[LAK] Sr2NiP (Amm2), on the lattice of Ca2NiP: near-Fermi-level density of states (DOS, window half-width ≈ 0.2 eV) = 0.566 states/eV per atom, Fermi-surface average of v_F = 2.830 10⁵ m/s
[DFT (PBEsol)] hcp Ca (P6₃/mmc): aggregate shear-wave velocity V_S = 2.423 km/s, Debye temperature from elastic constants = 233.4 K [experiment: Ca (Fm-3m): transverse speed of sound = 2.49 km/s, Debye temperature = 226 K (calorimetric, fitted to heat capacity curve)]